TaNbN2 [P-6m2] | vdW-DF-cx (remark: doubtful: it includes the strain energy of another functional's geometry) | ΔH_f: -1.59 eV atom⁻¹
VMo3Ge5Si3 [Pm] | r2SCAN meta-GGA | mean density of states in a window of roughly ±0.4 eV centred on E_F: 0.257 states/eV per atom